r2SCAN+rVV10 predicts that Pca2₁ ZrO2 with 3.12% Mg on cation sites, compensated by vacancies on 1.56% of O sites ((001) film, +1% biaxial strain, Zr31MgO63 SQS cell, homogeneous polarization switching with polar and spacer layers interchanged) (remark: not checked against measurements) has a total energy change on polarization reversal with the dopant configuration frozen of 15.4 meV per formula unit and a spontaneous polarization Ps (half the switched charge along c) of 46.2 μC/cm2.
ωB97M-V//ωB97X-D3(BJ) gives the gas-phase dissociation Cu(NEtMe)⁺ → Cu⁺ + NEtMe (remark: not checked against measurements) a reaction energy for dissociation at 0 K of 3.00 eV.
rev-vdW-DF2 predicts that an ordered monolayer of the carboxylic acid C3H6O2 (R-COOH → RCOO* + H*, R = ethyl, H* on a surface anion) on bare (-111)-oriented monoclinic ZrO2 surface (2-molecule cell, 4.51 molecules/nm²) (remark: this kind of calculation missed its lab check) has a coating thickness t (highest atom of the surface before coating to highest atom of the monolayer, H ignored) of 3.6 Å.
r2SCAN-D4//ωB97X-D3(BJ) predicts that the gas-phase ion-pair formation e⁻ + InCl2(SMe) → InCl(SMe)⁺ + Cl⁻ + e⁻ (remark: not checked against measurements) has a thermochemical threshold at 0 K of 7.61 eV.
r2SCAN+rVV10 gives one CH4 molecule in amorphous SiN:H containing 20 at.% hydrogen (modeled as Si44N62H26) (at one cell's bottleneck, in a ring of 6 Si and 6 N atoms, centred 1.77 Å from the nearest atom of the undisturbed glass, closest contact H to H 1.62 Å, at the transition state) (remark: the glass is a bond-switching model) a 13th highest guest harmonic frequency in the frozen-host approximation of 430 cm^-1 and a 14th highest guest harmonic frequency in the frozen-host approximation of 300 cm^-1.
DFT-HSE06 gives a near-interface Ge dangling bond with three Ge back-bonds at Al2O3/Ge(001) (interface 2 (lower Ge(001) face in contact with Al2O3), 0.5 Å into the Ge) (remark: one site in one model) a net magnetic moment (spin only) in charge state -1 of 0.00 μB, a length of the shortest bond formed by the Ge atom, with Ge, in the -1 charge state of 2.516 Å and a partial charge of the germanium atom from intrinsic atomic orbitals, charge state -1 of 0.04 e.
ωB97M-V//ωB97X-D3(BJ) predicts that the polar dissociation of an isolated GaF3 molecule to GaF2⁺ and F⁻ by electron impact (remark: not checked against measurements) has a thermochemical threshold at 0 K of 11.00 eV.
PW6B95-D3(BJ)//ωB97X-D3(BJ) gives the gas-phase ligand exchange NiCp2 + AlCl3 → NiCpCl + AlCpCl2 (remark: not checked against measurements) an enthalpy change from the isolated reactants to the transition state of step 1 of 2 on the S = 1 surface at 298 K of -31.5 kJ/mol.
ωB97X-D3(BJ) gives the TS of the protolysis WOF4(g) + CH3OH(g) → WO(CH3O)F3(g) + HF(g) (S = 0 pathway) a r_H–F (forming bond) of 1.17 Å and a Mayer bond order (MBO) of the H–F bond being formed of 0.47.
ωB97M-V//ωB97X-D3(BJ) gives the gas-phase dissociative electron attachment e⁻ + SnMe(NMe2)3 → SnMe(NMe2)2⁻ + NMe2 (remark: not checked against measurements) a thermochemical threshold at 0 K of 0.55 eV.
rev-vdW-DF2 gives cyclo[C(CH2CH3)(O)CHCHCHCH](ad) → C5H4Et(ad) + O(ad) on iridium (211) (remark: this method missed its lab check) a forward activation barrier from the adsorbed reactant of 1.07 eV.
rev-vdW-DF2//r2SCAN+rVV10 gives acetic acid adsorbed on bare (110) face of tungsten (lateral cell area: 1.13 nm²) (remark: this method missed its lab check on desorption; the adsorbed molecule has a nearly broken bond) a molecular adsorption energy (negative if bound) of -1.82 eV.
a collision-limit estimate on ωB97M-V//PBE0-D3(BJ) predicts that the gas-phase reaction ScCl2 → ScCl + Cl (remark: not checked against measurements; spin-contaminated; a ground state's spin is unsure) has a log10(k∞,max/s⁻¹) at 200 °C of -38.7, a log10(k∞,max/s⁻¹) at 300 °C of -29.3 and a log10(k∞,max/s⁻¹) at 400 °C of -22.7.
PBE0-D3(BJ) on r2SCAN+rVV10 geometries gives one Ar atom in amorphous SiC:H with a hydrogen content of 42 at.% (simulation cell Si40C44H60) (in a ring of 12 Si and 12 C atoms at the bottleneck of a single cell, with a closest contact of 2.23 Å (Ar–H), centered 1.4 Å from the nearest atom in the unperturbed amorphous structure) (remark: not checked against measurements; the glass is a bond-switching model) an overall permeation barrier along the optimal minimum-energy path (MEP) through the glass, referenced to the isolated gas species of 2.23 eV and an activation energy for diffusion, from the most stable site to the top of the easiest path through the glass of 1.87 eV.
DLPNO-CCSD(T)/CBS//B3LYP-D4 plus ωB97M-V/SMD solvation with no outer waters and a literature proton hydration energy predicts that [Ge(C6H4O2)(OH)3]⁻ + H2O = [Ge(C6H4O2)(OH)4]²⁻ + H⁺ (aqueous) (ligand, in any protonation state: catecholate) (remark: the same calculation in ωB97M-V/SMD missed its lab check; the method's mean absolute error on like measurements is 4.4 log units) has an acid dissociation constant (pKa) at 25 °C of 19.2.
CCSD(T)//ωB97X-D3(BJ) gives the gas-phase dissociative ionization e⁻ + PO2Br → PO2 + Br⁺ + 2 e⁻ (remark: not checked against measurements) a thermochemical threshold at 0 K of 14.45 eV.
B2GP-PLYP-D3(BJ)//ωB97X-D3(BJ) gives gas-phase negative ion formation via e⁻ + C3F6 → CF3CFCF + F⁻ (parent molecule: hexafluoropropene) (remark: not checked against measurements) a thermochemical threshold at 0 K of 2.00 eV.
transition-state theory on HSE06-D3(BJ)//r2SCAN+rVV10 predicts that the reaction O-H* + Ru(tmm)(CO)3 → O-Ru(CO)3(tmm·H)* (Ru(tmm)(CO)3 = tricarbonyl(trimethylenemethane)ruthenium) at a full inhibitor layer of 3-hexyne (bound by hexyne + H* → C6H11*; 2.7 per nm²) on amorphous MoO3 slab with a surface OH density of 4.1 per nm², modeling the native oxide on molybdenum (in-plane cell area 1.46 nm², pressure of the gas 10 Pa) (remark: not checked against measurements; a structure isn't fully relaxed; from a constrained structure, not a true saddle; one patch of a glass that a learned potential made; the product can fall back, so it assumes a further step that takes 1 s; with estimated vibrations) has a log10(r_net / s⁻¹) per site at 150 °C, competing reactions neglected of -20.5, a log10(r_net / s⁻¹) per site at 250 °C, competing reactions neglected of -19.2 and a log10(r_net / s⁻¹) per site at 350 °C, competing reactions neglected of -18.2.
PBE0-D3(BJ)/SMD//B3LYP-D4 gives the aqueous-phase reaction between H2O2 and GaCl2(AsH2)(H2O) forming H2O and GaCl2(OAsH2)(H2O) (1 M undissociated species in pure water, implicit solvent only) (remark: checked against only a few measurements) a ΔG_rxn at 25 °C of -294.5 kJ/mol.
transition-state theory with Eckart tunneling on ωB97M-V//ωB97X-D3(BJ) predicts that the homogeneous gas reaction in which CuCl oxidatively adds SiH2Cl2 to afford CuH(SiHCl2)Cl (remark: this method missed its lab check on rates; part of the path wasn't followed, so the barrier may be higher; needs a change of spin, so may be far slower; may be far slower at low pressure; a path in another spin may be far faster) has a log10 k_HPL (triplet pathway, T = 100 °C, k in cm³/molecule/s) of -50.9, a log10 k_HPL (triplet pathway, T = 200 °C, k in cm³/molecule/s) of -43.0, a log10 k_HPL (triplet pathway, T = 300 °C, k in cm³/molecule/s) of -37.8 and a log10 k_HPL (triplet pathway, T = 400 °C, k in cm³/molecule/s) of -34.1.
CCSD(T)//PBE0-D3(BJ) gives the gas-phase reaction CBr2 → CBr + Br a bond dissociation enthalpy, ΔH_298 of 258.2 kJ/mol.
HSE06 (partly with r2SCAN force constants) + T-matrix and Boltzmann transport gives Mo on the B site in cubic BN (space group #216) (1 × 10^20 defects per cm^3, each with charge +1 and 2 unpaired electrons, no phonon scattering by free carriers) (remark: the same calculation in r2SCAN missed its lab check on dopants that give free carriers; the defect's scattering is probably a little low; leaves out scattering by the defect's spin or reorientation; from a small supercell, whose images affect the defect strongly) an average rate of phonon scattering by defects at 3 THz of 5.9 ns⁻¹, an average rate of phonon scattering by defects at 4 THz of 260 ns⁻¹, an average rate of phonon scattering by defects at 6 THz of 75 ns⁻¹, an average rate of phonon scattering by defects at 8 THz of 46 ns⁻¹, an average rate of phonon scattering by defects at 12 THz of 73 ns⁻¹ and an average rate of phonon scattering by defects at 16 THz of 110 ns⁻¹.
transition-state theory on rev-vdW-DF2//r2SCAN+rVV10 predicts that the reaction C11H19O2* + H2O → Hthd + OH* at a full inhibitor layer of 2,2,6,6-tetramethyl-3,5-heptanedione (enol) (bound by Hthd → C11H19O2* + ½ H2; 1.3 per nm²) on bare Cu(111) (1.48 nm² cell, gas at 10 Pa) (remark: r2SCAN+rVV10 missed its lab check on layers' densities and losses; includes a rearrangement of the surface) has an Arrhenius Ea of the reaction from the adsorbed state at 250 °C of 0.25 eV and a log10 k_fwd (k_fwd in s⁻¹, adsorbed reactant) at 250 °C of 9.9.
PW6B95-D3(BJ)//ωB97X-D3(BJ) predicts that the gas-phase ligand exchange MoO2I2 + SiH(CH3)3 → MoH(O)2I + SiI(CH3)3 (remark: not checked against measurements) has an enthalpy of activation at 298 K (singlet pathway, from separated reactants) of 74.9 kJ/mol.